Task: estimate the LDA result for the (100) surface plane of Ba2Sb (No. 139) (5.3 Å slab) (remark: doubtful: so small a gap may close between the k-points).
Answer: calculated band gap 0.1 eV

Q: What does LDA give for rhombohedral CsGeCl3 (R3m) (remark: doubtful)?
A: The volume is 28 Å³ per atom.